First-principles data

When Sr3Fe2SnO9 (space group P-3m1) is calculated with PBEsol+SOC, the net magnetization is 0.51 Bohr magnetons per atom.

We ran HSEsol on the (10-10) facet of Co2Pd (space group P-62m) (11.7 Å film) (remark: doubtful: the cells may be in different spin or electronic states, so their differences needn't come from the stated change) and found that its net magnetization is 1.46 Bohr magnetons per atom.